{"formula": "Li₃VO₄·6H₂O", "sg": "R3", "xc": "r²SCAN", "remark": "without LO-TO splitting", "highest optical phonon frequency at Γ [cm⁻¹]": 3258}
{"formula": "ordered Cs₀.₅Li₀.₅NH₂", "sg": "P6₂22", "xc": "r²SCAN", "remark": "without LO-TO splitting", "highest optical phonon frequency at Γ [cm⁻¹]": 3495}
{"formula": "CuNbF6", "sg": "R-3", "xc": "r²SCAN", "remark": "without LO-TO splitting", "highest optical phonon frequency at Γ [cm⁻¹]": 608}
{"formula": "Sr₃Fe₂TeO₉", "sg": "P-3c1", "xc": "r2SCAN+U", "remark": "has imaginary modes; without LO-TO splitting", "highest optical phonon frequency at Γ [cm⁻¹]": 765}
{"formula": "Y₂O₂Te", "sg": "I4/mmm", "xc": "r²SCAN", "remark": "without LO-TO splitting", "highest optical phonon frequency at Γ [cm⁻¹]": 516}
{"formula": "MnFe3O5", "sg": "Cmcm", "xc": "r2SCAN+U", "remark": "without LO-TO splitting", "highest optical phonon frequency at Γ [cm⁻¹]": 634}
{"formula": "Co(BF₄)F", "sg": "C2/c", "xc": "r2SCAN+U", "remark": "without LO-TO splitting", "highest optical phonon frequency at Γ [cm⁻¹]": 1093}
{"formula": "Ca₁₂Bi₄PN₃", "sg": "Im-3m", "xc": "r2SCAN+rVV10", "remark": "without LO-TO splitting", "highest optical phonon frequency at Γ [cm⁻¹]": 467}